An O atom (bonded to 1 In and 2 Ga; 2.72 Å from the defect) at an O vacancy holding one H (charge -1; as H on metal; the missing O was bonded to 2 Ga and 1 Zn; nearest metals Zn at 1.7 Å, Ga at 1.7 Å, Ga at 2.9 Å, Ga at 3.5 Å and In at 3.8 Å) in low-density a-InGaZnO<sub>4</sub> model with ρ = 4.75 g·cm⁻³ was studied in r²SCAN (remark: such values missed their lab check; a learned potential made the glass; metals trap two of the electrons, and in HSE06 such forms are almost never as stable as charge +1), where its nuclear quadrupole coupling constant C_Q of ¹⁷O equals 5.05 MHz and its asymmetry η<sub>Q</sub> of the quadrupole coupling tensor equals 0.72.